DFT results

Calculations on the point defect V<sub>I</sub><sup>×</sup> in trigonal Mg<sub>2</sub>AsI (No. 156) (supercell size: 36 atoms) with GGA-PBEsol yield an average outward movement of the atoms coordinating the defect site of -0.021 Å and a maximum host-atom displacement of 0.218 Å.